According to r²SCAN+rVV10 shifted to the HSE06 gap, K4Pr3NpS8 (space group R-3m) (remark: 4f levels left out) has a calculated optical absorption onset relative to E_g of 0.06 eV, a photon energy hν at the 10 per micron onset of direct absorption of 3.12 eV, an α at 589 nm (direct transitions only) of 3.2 per μm and an ideal solar cell efficiency for a 0.5 μm thick absorber with direct absorption only of 24.0 %.
According to DFT (r2SCAN), LaPdPt3B (space group P6/mmm) has a ρ × λ (worst axis) of 36.3 ×10⁻¹⁶ Ω m².